Computed values

Na3BS3 in C2/c, monoclinic was studied in r2SCAN+rVV10, where its B0 equals 25 GPa.
Within r2SCAN+U, Fe9O10 in P-1, triclinic is found to have a B0 of 165 GPa.
alpha-LaB3O6 was studied in DFT (r2SCAN), where its B0 equals 128 GPa.
Within DFT (r2SCAN), Ga3Se in R-3m is found to have a B0 of 55 GPa.
Within DFT (r2SCAN), Heusler Co2ZrSn in Fm-3m is found to have a B0 of 162 GPa.
Within DFT (r2SCAN), anti-CdI2-type Ti2O in P-3m1, trigonal is found to have a B0 of 198 GPa.
BaHf(PO4)2 in P-3m1, trigonal was studied in DFT (r2SCAN), where its B0 equals 73 GPa.
Within DFT (r2SCAN), Sc6Bi5Te in C2/m, monoclinic is found to have a B0 of 64 GPa.
Within r2SCAN+U, K4CoMo3O12 in P-1, triclinic is found to have a B0 of 28 GPa.
Within DFT (r2SCAN), Sr(OH)F in Pmn2_1, orthorhombic is found to have a B0 of 54 GPa.
Within r2SCAN+U, CuV2O6 in P-1, triclinic is found to have a B0 of 43 GPa.
KAg2Te2 in I4/mmm, tetragonal was studied in r2SCAN+rVV10, where its B0 equals 29 GPa.